Simulation summary

With r2SCAN+rVV10, we obtain for Tl2AgYCl6 in P2_1/c a number of 6s electrons per thallium atom in filled states of 2.0, an occupied Tl 6s band center relative to the valence band maximum of -3.18 eV, a number of 6p electrons per thallium atom in filled states of 0.7, a number of 4d electrons per silver atom in filled states of 9.9, an occupied Ag 4d band center relative to the valence band maximum of -1.43 eV and a number of 4d electrons per yttrium atom in filled states of 1.6.
Calculations on NaMg2InSe4 in I-42m with r2SCAN+rVV10 yield a heat of formation of -1.19 eV atom⁻¹.
With r2SCAN+U+rVV10, we obtain for CrGe2F6 in C2/c (remark: elastically unstable) a D_calc of 3.50 g/cm3.
With DFT-HSE06, we obtain for KBiP4O12 in P2_1 a calculated smallest direct band-gap energy E_g,dir of 6.65 eV, a calculated band gap with SOC of 5.27 eV and a calculated direct gap E_g,dir with spin-orbit coupling included of 5.32 eV.
Calculations on Cs3AlGe2O7 in C2/c with DFT-r2SCAN yield a bulk modulus of 34 GPa.
With DFT-r2SCAN, we obtain for Ti3Pt3Zn2 in Immm a d ln M/d ln V of 1.13 and a bulk modulus −V(∂P/∂V) of 179 GPa.
With r2SCAN shifted to the HSE06 gap, we obtain for PdCrSnO6 in P4_2nm a refractive index perpendicular to the c axis at 589 nm of 3.00 and a refractive index at 589 nm for light polarized along c of 3.31.
Calculations on RbLi2Be2H7 in Pnma with DFT-r2SCAN yield an energy above the hull (EAH) of 0.0 meV per atom, an E_coh of 2.67 eV atom⁻¹ and a D_calc of 1.54 g/cm3.
Calculations on ScMgB in R-3m with DFT-r2SCAN yield a colour parameter L* of 83, a CIE a* of -4, a CIE b* of 6 and a C* of 8.
Calculations on TaPd6Cu in P4/mmm with DFT-r2SCAN yield a density of states at the Fermi level with spin-orbit coupling of 0.64 per eV per atom.
With DFT-r2SCAN, we obtain for Ba2MnPt3Sn4 in P-4m2 a magnetic moment of 0.39 μB/atom.
With DFT-r2SCAN, we obtain for CaMg2Ir in Pnma a ⟨V_Bader⟩(Ca) of 15.1 Å³, a ⟨V_Bader⟩(Mg) of 9.1 Å³ and a ⟨V_Bader⟩(Ir) of 52.9 Å³.
With DFT-r2SCAN, we obtain for Sr2MnPt4Sb3 in P-4m2 a size of the spin moment per manganese atom with spin-orbit interaction included of 4.14 μB.
With DFT-r2SCAN, we obtain for Sr2CoZnN in P4/mmm a shear modulus G of 33.5 GPa, a Young's modulus of 84.5 GPa, a Poisson's coefficient ν of 0.26, a D_calc of 4.92 g/cm3, a bulk modulus −V(∂P/∂V) of 55.5 GPa and a universal elastic anisotropy (A_U) of 2.3.
With DFT-r2SCAN, we obtain for CaMgGa3 in I-4m2 a Ca 3d partial density of states at the Fermi level per eV per Ca atom of 0.22, a Ga 4s partial density of states at the Fermi level per eV per Ga atom of 0.030 and a Ga 4p partial density of states at the Fermi level per eV per Ga atom of 0.22.
With DFT-r2SCAN, we obtain for LaSiO3F in P-62c an energy offset of the second conduction band from the first of 0.00 eV, a hole eff. mass of 2.6 m0, a hole density-of-states effective mass of 5.1 m0, an effective valence band density of states (300 K) of 2.9e+20 per cm³ and an E(VB) − E(VB−1) of 0.00 eV.
Calculations on La5Co2In in Immm with DFT-r2SCAN yield a width of the energy range where the principal components of Re ε differ in sign of 0.00 eV and an average interband ε₂ between 800 and 2500 nm of 45.
Calculations on CsZn2TlSb2 in P-3m1 with r2SCAN+rVV10 yield an energy above the hull (EAH) of 23 meV per atom, an E_coh of 2.29 eV atom⁻¹, a D_calc of 6.15 g/cm3 and a DFT+SOC formation energy of -0.254 eV atom⁻¹.
Calculations on Ti5Ru4In in P4/mmm with DFT-r2SCAN yield an indium electric field gradient (V_zz) of -0.70 ×10²¹ V/m², an In-site field-gradient asymmetry parameter of 0.00, a magnitude of e²qQ/h at the In site of 13.1 MHz and a highest NQR transition frequency for In of 2.18 MHz.
With DFT-r2SCAN, we obtain for CoInSb in F-43m an intensity reflection coefficient at 450 nm of 38 %, an intensity reflection coefficient at 550 nm of 55 %, an intensity reflection coefficient at 633 nm of 53 % and an intensity reflection coefficient at 650 nm of 51 %.
Calculations on CrN in Immm with DFT-r2SCAN yield a 11 component of the elastic stiffness tensor in Voigt notation of 497 GPa, a 12 component of the elastic stiffness tensor in Voigt notation of 194 GPa, a 13 component of the elastic stiffness tensor in Voigt notation of 82.5 GPa, a 22 component of the elastic stiffness tensor in Voigt notation of 576 GPa, a 23 component of the elastic stiffness tensor in Voigt notation of 100 GPa and a 33 component of the elastic stiffness tensor in Voigt notation of 585 GPa.
Calculations on CsK2TeCl in Cmcm with r2SCAN+rVV10 yield a heat of formation of -1.60 eV atom⁻¹.
Calculations on Ba3NiRuSbO9 in P-3m1 with r2SCAN+U yield a band gap pressure coefficient of -7.4 meV/GPa, a calculated volume deformation potential of the band gap a_V of 0.89 eV, a calculated derivative of the smallest direct gap with respect to ln V of 1.21 eV, a d ln M/d ln V of 0.09 and a bulk modulus −V(∂P/∂V) of 120 GPa.
With r2SCAN+rVV10, we obtain for Li2AgAsI6 in R3 a heat of formation of -0.65 eV atom⁻¹.
Calculations on Tl3Sc3NpSe8 in R-3m with r2SCAN+rVV10 yield a largest magnetic moment from the spin density integrated over an atomic sphere of 3.05 μB.
Calculations on Ni4Cu2Zn3 in C2/m with DFT-r2SCAN yield a Ni 3d partial density of states at the Fermi level per eV per Ni atom of 0.89, a Cu 3d partial density of states at the Fermi level per eV per Cu atom of 0.16 and a Zn 3d partial density of states at the Fermi level per eV per Zn atom of 0.018.
Calculations on NaSr3UO6 in R-3c with r2SCAN+U yield a heat of formation of -3.14 eV atom⁻¹.
Calculations on Mn2Au6In in C2/m with DFT-r2SCAN yield a heat of formation of -0.23 eV atom⁻¹.
With r2SCAN+rVV10, we obtain for TaPtTe2 in P2_1/c a ρλ product along the least favorable axis of 50.2 ×10⁻¹⁶ Ω m².
Calculations on Ga-1212 (Sr2PrCu2GaO7) with DFT-HSE06 (remark: 4f levels left out) yield a calculated E_gap of 2.67 eV.
Calculations on CaAu2Zn in Pnma with DFT-r2SCAN yield a cell volume per atom of 20.2 Å³ per atom.
With DFT-r2SCAN, we obtain for TiNbAl2 in P4/mmm a heat of formation of -0.43 eV atom⁻¹.